Computed values

InAs, Na_In
functional: r2SCAN+rVV10
distance between Na and its nearest neighbor As in the -1 charge state: 2.67 Å
off-center displacement of Na (charge state -1): 0.58 Å